Calculations on the (012) surface of Be(OH)2 (P212121) with r2SCAN+rVV10 yield a surface energy per unit area of 0.88 J/m^2.
With r2SCAN+rVV10, we obtain for the (10-1) surface of (HI)(I2) (P21/c) a surface energy per unit area of 0.14 J/m^2.
With r2SCAN, we obtain for the (111) facet of Na13Pb2 (P-1, no. 2) (remark: perhaps lowered by a distortion) a surface energy per unit area of 0.30 J/m^2.
With r2SCAN, we obtain for the (112) facet of Fe3Sn4 (C2/m, no. 12) a surface energy per unit area of 1.00 J/m^2.
Calculations on the (101) facet of AuMn (P4/mmm, no. 123) with r2SCAN yield a surface energy per unit area of 1.21 J/m^2.
Calculations on the (001) facet of Hf2N3Ti (I4/mmm, no. 139) with r2SCAN yield a surface energy per unit area of 1.28 J/m^2.
With r2SCAN, we obtain for the (112) facet of Fe2OTe3Zn2 (P-4m2, no. 115) a surface energy per unit area of 0.10 J/m^2.
Calculations on the (001) facet of shirokshinite (K0.5Na0.5MgSi2O5F) with r2SCAN yield a surface energy per unit area of 0.23 J/m^2.
With r2SCAN, we obtain for the (10-1) surface of Cu2InAlSe3S (P1) a surface energy per unit area of 0.46 J/m^2.
With r2SCAN+D4, we obtain for the (101) facet of dimorphite (tetraarsenic trisulfide) a surface energy per unit area of 0.13 J/m^2.
Calculations on the (110) surface of Rb3AuPb4 (Pmmn) with r2SCAN yield a surface energy per unit area of 0.19 J/m^2.
Calculations on the (110) surface of WTc2Si (Fm-3m) with r2SCAN yield a surface energy per unit area of 2.76 J/m^2.
With r2SCAN, we obtain for the (111) facet of NiPdSi2 (Pmc21, no. 26) (no spin) a surface energy per unit area of 1.52 J/m^2.
With r2SCAN, we obtain for the (010) surface of Ga(SH)S (Pna21) a surface energy per unit area of 0.27 J/m^2.
Calculations on the (310) facet of Cs3S3Sb (P213, no. 198) with r2SCAN+rVV10 (remark: perhaps lowered by a distortion) yield a surface energy per unit area of 0.31 J/m^2.
With r2SCAN+rVV10, we obtain for the (10-10) facet of alpha-trisilicon tetranitride (remark: may be polar) a surface energy per unit area of 3.06 J/m^2. Measurements on Si3N4 (phase not stated) find a mean surface energy of 1.8 J/m² (powder, clean, not oxidised).
Calculations on the (103) facet of AgCd8Mg2 (P4/mmm, no. 123) with r2SCAN (remark: perhaps lowered by a distortion) yield a surface energy per unit area of 0.64 J/m^2.
With r2SCAN, we obtain for the (110) facet of ordered ZnTe0.5Se0.5 (P-4m2, no. 115) a surface energy per unit area of 0.46 J/m^2.
Calculations on the (010) facet of Ba3MoN4 (Pbca, no. 61) with r2SCAN yield a surface energy per unit area of 0.64 J/m^2.
Calculations on the (310) facet of Mn4Si2Tm (P42/mnm, no. 136) with r2SCAN yield a surface energy per unit area of 1.81 J/m^2.
Calculations on the (210) facet of CaSnSr (Pnma, no. 62) with r2SCAN+rVV10 yield a surface energy per unit area of 0.82 J/m^2.
Calculations on the (113) facet of CoPr4Sn8 (Pmm2, no. 25) with r2SCAN yield a surface energy per unit area of 0.85 J/m^2.
Calculations on the (110) facet of brownmillerite C4AF with r2SCAN (remark: may be polar) yield a surface energy per unit area of 1.37 J/m^2.
Calculations on the (13-41) facet of Co3Mn4 (R-3, no. 148) with r2SCAN yield a surface energy per unit area of 2.45 J/m^2.